Calculations on KNa2BiBr6 in R3 (+1.6% biaxial strain in the (0001) plane, other dimensions held) with HISS yield a lowest Γ-point phonon frequency excluding acoustic modes (imaginary reported as negative) of 42.65 cm⁻¹. With r²SCAN, we obtain for Hg2Ge2N3As in C2 a lowest Γ-point phonon frequency excluding acoustic modes (imaginary reported as negative) of 36.31 cm⁻¹. Calculations on TiMo2Ga9 in Fmmm (on the lattice of TiMo2Al9) with PET-OMat-S (machine-learned potential) yield a lowest Γ-point phonon frequency excluding acoustic modes (imaginary reported as negative) of -25.59 cm⁻¹. Calculations on Li2RaSiSe4 in I-42m with r²SCAN yield a lowest Γ-point phonon frequency excluding acoustic modes (imaginary reported as negative) of 57.26 cm⁻¹, an orientationally averaged electronic relative permittivity εr,∞ of 4.749, a long-wavelength refractive index n∞ averaged over polarisation directions of 2.179 and a birefringence n∥ − n⊥ relative to the optic axis of 0.010. Calculations on Ba3Al2MoO9 in P-3m1 (at 2 GPa) with HSE yield a lowest Γ-point phonon frequency excluding acoustic modes (imaginary reported as negative) of 83.87 cm⁻¹. Calculations on ScIn2GaN4 in C2/m (+3% biaxial strain in the (010) plane, other dimensions held) with r²SCAN yield a lowest Γ-point phonon frequency excluding acoustic modes (imaginary reported as negative) of -107.1 cm⁻¹. With GGA-PBEsol, we obtain for ordered In0.5Al0.5P in I-42d (+3% biaxial strain in the (001) plane, other dimensions held) a lowest Γ-point phonon frequency excluding acoustic modes (imaginary reported as negative) of 84.01 cm⁻¹. Calculations on CsRb2SbF6 in R3 with PBEsol+D3 yield a lowest Γ-point phonon frequency excluding acoustic modes (imaginary reported as negative) of 66.99 cm⁻¹. With GGA-PBEsol, we obtain for Ga5AlSb6 in P31m a lowest Γ-point phonon frequency excluding acoustic modes (imaginary reported as negative) of 38.27 cm⁻¹, a lattice thermal conductivity (κxx + κyy + κzz)/3 at 300 K of 23.05 W m⁻¹ K⁻¹, a phonon thermal conductivity κph in the plane normal to c at 300 K of 22.90 W m⁻¹ K⁻¹, a c-axis component of the lattice thermal conductivity tensor at 300 K of 23.36 W m⁻¹ K⁻¹ and a directionally averaged lattice thermal conductivity at 300 K without isotope scattering of 23.52 W m⁻¹ K⁻¹. Calculations on Li2LaAlO4 in I-42m (+2.4% biaxial strain in the (110) plane, other dimensions held) with r2SCAN+D3(BJ) yield a lowest Γ-point phonon frequency excluding acoustic modes (imaginary reported as negative) of 157.5 cm⁻¹, an orientationally averaged electronic relative permittivity εr,∞ of 3.529 and a long-wavelength refractive index n∞ averaged over polarisation directions of 1.879. Calculations on CdHgZn2Te4 in I-4 with PET-OMAD-S (machine-learned potential) yield a lowest Γ-point phonon frequency excluding acoustic modes (imaginary reported as negative) of 32.50 cm⁻¹. With r²SCAN, we obtain for LaGaSeS in Pm a lowest Γ-point phonon frequency excluding acoustic modes (imaginary reported as negative) of 88.77 cm⁻¹. With GGA-PBEsol, we obtain for K3ClBr2 in P-3m1 (at 1 GPa) a lowest Γ-point phonon frequency excluding acoustic modes (imaginary reported as negative) of 63.45 cm⁻¹, an orientationally averaged electronic relative permittivity εr,∞ of 2.612, a long-wavelength refractive index n∞ averaged over polarisation directions of 1.616 and a birefringence n∥ − n⊥ relative to the optic axis of -0.003. With HISS, we obtain for ordered PdIn0.5Ga0.5 in P4/mmm a lowest Γ-point phonon frequency excluding acoustic modes (imaginary reported as negative) of 75.10 cm⁻¹. With GGA-PBEsol, we obtain for Ru4PtNi in Cmmm (on the lattice of Fe4PtNi) a lowest Γ-point phonon frequency excluding acoustic modes (imaginary reported as negative) of 158.3 cm⁻¹. Calculations on CO2 in Pnma (at 3 GPa) with rVV10 yield a lowest Γ-point phonon frequency excluding acoustic modes (imaginary reported as negative) of 60.85 cm⁻¹. Calculations on ordered Mg0.5Zn0.5Cu2 in F-43m with HSE yield a lowest Γ-point phonon frequency excluding acoustic modes (imaginary reported as negative) of 70.90 cm⁻¹. Calculations on Mg2C3 in C2/m (+3% biaxial strain in the (100) plane) with DFT-LDA yield a lowest Γ-point phonon frequency excluding acoustic modes (imaginary reported as negative) of 207.9 cm⁻¹. With DFT-LDA, we obtain for AgInTe2 in R3m a lowest Γ-point phonon frequency excluding acoustic modes (imaginary reported as negative) of 26.38 cm⁻¹. Calculations on moganite (SiO2) in C2/c (+1.5% biaxial strain in the (100) plane) with GGA-PBEsol yield a lowest Γ-point phonon frequency excluding acoustic modes (imaginary reported as negative) of 51.09 cm⁻¹, an orientationally averaged electronic relative permittivity εr,∞ of 2.420 and a long-wavelength refractive index n∞ averaged over polarisation directions of 1.556. Measurements on unstrained SiO2 (amorphous) find a refractive index of 1.46 (infrared). Measurements on unstrained SiO2 (phase not stated) find an electronic permittivity of 2.3 (from n squared). Calculations on NiHfN2 in I41/amd with PET-OMat-S (machine-learned potential) (remark: not the ground state) yield a lowest Γ-point phonon frequency excluding acoustic modes (imaginary reported as negative) of 101.7 cm⁻¹. With GGA-PBEsol, we obtain for MgHgZn3S3Te2 in Cm a lowest Γ-point phonon frequency excluding acoustic modes (imaginary reported as negative) of 26.27 cm⁻¹. Calculations on Ag2CdGeSeSTe2 in Cm with MACE-MPA-0 (machine-learned potential) yield a lowest Γ-point phonon frequency excluding acoustic modes (imaginary reported as negative) of 30.68 cm⁻¹. With SOGGA, we obtain for In2Ga2AsP3 in R3m (at 0.5 GPa) a lowest Γ-point phonon frequency excluding acoustic modes (imaginary reported as negative) of 37.68 cm⁻¹.